DFT results

r²SCAN gives ThCu6Si2 (thorium copper silicide) (space group P4/mmm, tetragonal) a bulk modulus B of 144 GPa.